formula; symmetry; functional; calculated band gap [eV]
Fe2 Zn5; P4/mbm; DFT-r2SCAN; 0.00
Ba3 O13 V4; C2/c; DD-r²SCANH with spin-orbit coupling; 6.06